First-principles data

tetragonal FeTaO4 (I-4m2), -1.2% biaxial strain parallel to (001) / r2SCAN0 / calculated VBM–CBM gap: 4.68 eV